DFT results

With r2SCAN+rVV10, we obtain for O-deficient, Ba-doped monoclinic ZrO₂ (P21/c), 3.12% of cation sites holding Ba and 1.56% of O sites empty for charge neutrality (on a (001) polar-phase template at +2% epitaxial strain, in its own energetically favored orientation, one Zr₃₁BaO₆₃ quasirandom configuration) a CN_eff(Ba) of 5.8, a mean Ba bond length of 2.541 Å, a CN_eff(Zr) of 6.6, a mean Zr bond length of 2.137 Å, a CN_eff(O) of 3.3 and a mean O bond length of 2.140 Å.
Calculations on monoclinic (P21/c) HfO2 with Ba on 3.12% of the cation sites and compensating vacancies on 1.56% of the O sites (clamped to the polar phase's (111) plane at +1% biaxial strain, in its own lowest orientation, one quasi-random Hf31BaO63 cell) with r2SCAN+rVV10 yield a CN_eff(Ba) of 6.4, a mean Ba bond length of 2.573 Å, a CN_eff(Hf) of 6.6, a mean Hf bond length of 2.116 Å, a CN_eff(O) of 3.3 and a mean O bond length of 2.114 Å.